H interstitial in amorphous InGaZnO4 (cooling rate 3 K/ps), charge +1, as a hydroxyl whose O is bonded to Zn at 1.97 Å, Zn at 2.09 Å, In at 2.18 Å, with the next O 1.44 Å from H by r2SCAN (remark: a learned potential made the glass; this method's wavenumbers just missed their lab check) => harmonic O-H stretch wavenumber 2573 cm-1, O-H bond length 1.022 Å, Bader charge of H 0.64 e
H interstitial in amorphous In-Ga-Zn-O (In:Ga:Zn = 1:2:1), charge +1, as a hydroxyl whose O is bonded to Ga at 1.87 Å, In at 2.21 Å, Zn at 2.30 Å, with the next O 2.11 Å from H by r2SCAN (remark: a learned potential made the glass; this method's wavenumbers just missed their lab check) => harmonic O-H stretch wavenumber 3539 cm-1, O-H bond length 0.977 Å, Bader charge of H 0.62 e
interstitial H in amorphous In-Ga-Zn oxide (In:Ga:Zn = 2:1:3), charge +1, as a hydroxyl whose O is bonded to Zn at 2.08 Å, In at 2.20 Å, In at 2.28 Å, with the next O 1.98 Å from H by r2SCAN (remark: a learned potential made the glass; this method's wavenumbers just missed their lab check) => harmonic O-H stretch wavenumber 3503 cm-1, O-H bond length 0.979 Å, Bader charge of H 0.62 e
interstitial H in amorphous In-Zn oxide (In:Zn = 2:1), charge +1, as a hydroxyl whose O is bonded to In at 2.23 Å, In at 2.25 Å, In at 2.29 Å, with the next O 1.74 Å from H by r2SCAN (remark: a learned potential made the glass; this method's wavenumbers just missed their lab check) => harmonic O-H stretch wavenumber 3167 cm-1, O-H bond length 0.993 Å, Bader charge of H 0.61 e
interstitial H in amorphous In-Ga-Zn oxide (In:Ga:Zn = 3:2:1), charge -1, as a hydroxyl whose O is bonded to In at 2.17 Å, In at 2.19 Å, In at 2.34 Å, with the next O 1.71 Å from H by r2SCAN (remark: a learned potential made the glass; this method's wavenumbers just missed their lab check) => harmonic O-H stretch wavenumber 3143 cm-1, O-H bond length 0.992 Å, Bader charge of H 0.60 e
interstitial H in amorphous In-Ga-Zn oxide (In:Ga:Zn = 4:1:1), charge +1, as a hydroxyl whose O is bonded to In at 2.09 Å, In at 2.28 Å, In at 2.41 Å, with the next O 2.04 Å from H by r2SCAN (remark: a learned potential made the glass; this method's wavenumbers just missed their lab check) => harmonic O-H stretch wavenumber 3638 cm-1, O-H bond length 0.972 Å, Bader charge of H 0.59 e
H at an interstitial site in amorphous In-Zn oxide (In:Zn = 1:2 at. ratio), charge -1, as a hydroxyl whose O is bonded to Zn at 1.98 Å, Zn at 2.07 Å, Zn at 2.08 Å, with the next O 1.62 Å from H by r2SCAN (remark: a learned potential made the glass; this method's wavenumbers just missed their lab check) => harmonic O-H stretch wavenumber 2902 cm-1, O-H bond length 1.003 Å, Bader charge of H 0.60 e
H interstitial in amorphous In-Ga-Zn-O (In:Ga:Zn = 5:1:6), charge -1, as a hydroxyl whose O is bonded to Zn at 1.98 Å, Zn at 2.15 Å, In at 2.16 Å, with the next O 1.76 Å from H by r2SCAN (remark: a learned potential made the glass; this method's wavenumbers just missed their lab check) => harmonic O-H stretch wavenumber 3417 cm-1, O-H bond length 0.979 Å, Bader charge of H 0.59 e
H at an interstitial site in amorphous Ga-Zn oxide (Ga:Zn = 1:1 at. ratio), charge +1, as a hydroxyl whose O is bonded to Zn at 1.96 Å, Zn at 2.04 Å, Zn at 2.12 Å, with the next O 1.9 Å from H by r2SCAN (remark: a learned potential made the glass; this method's wavenumbers just missed their lab check) => harmonic O-H stretch wavenumber 3469 cm-1, O-H bond length 0.979 Å, Bader charge of H 0.60 e
interstitial H in amorphous In-Zn oxide (In:Zn = 1:1), charge +1, as a hydroxyl whose O is bonded to Zn at 2.08 Å, Zn at 2.08 Å, Zn at 2.23 Å, with the next O 2.34 Å from H by r2SCAN (remark: a learned potential made the glass; this method's wavenumbers just missed their lab check) => harmonic O-H stretch wavenumber 3654 cm-1, O-H bond length 0.971 Å, Bader charge of H 0.58 e
H at an interstitial site in amorphous In-Ga oxide (In:Ga = 1:5 at. ratio), charge +1, as a hydroxyl whose O is bonded to Ga at 1.85 Å, In at 2.12 Å, with the next O 1.54 Å from H by r2SCAN (remark: a learned potential made the glass; this method's wavenumbers just missed their lab check) => harmonic O-H stretch wavenumber 2652 cm-1, O-H bond length 1.019 Å, Bader charge of H 0.63 e
interstitial H in amorphous Ga-Zn oxide (Ga:Zn = 1:2), charge -1, as a hydroxyl whose O is bonded to Ga at 1.85 Å, Zn at 2.00 Å, with the next O 1.86 Å from H by r2SCAN (remark: a learned potential made the glass; this method's wavenumbers just missed their lab check) => harmonic O-H stretch wavenumber 3406 cm-1, O-H bond length 0.981 Å, Bader charge of H 0.60 e
H interstitial in amorphous In-Ga-Zn-O (In:Ga:Zn = 2:1:1), charge +1, as a hydroxyl whose O is bonded to Ga at 2.12 Å, In at 2.18 Å, In at 2.33 Å, with the next O 2.07 Å from H by r2SCAN (remark: a learned potential made the glass; this method's wavenumbers just missed their lab check) => harmonic O-H stretch wavenumber 3525 cm-1, O-H bond length 0.978 Å, Bader charge of H 0.61 e